Computed values

[B2GP-PLYP-D3(BJ)//ωB97X-D3(BJ)] gas-phase dissociative ionization e⁻ + HfCl2(OEt) → HfCl(OEt) + Cl⁺ + 2 e⁻ (remark: not checked against measurements; the spin-orbit correction may lower a closed shell slightly too much): thermochemical threshold energy at 0 K = 17.99 eV
[PBE0-D3(BJ)//ωB97X-D3(BJ)] gas-phase EI fragmentation pathway BH₂(NCO) + e⁻ → BH(NCO) + H⁺ + 2e⁻ (remark: not checked against measurements): thermochemical threshold energy at 0 K = 17.80 eV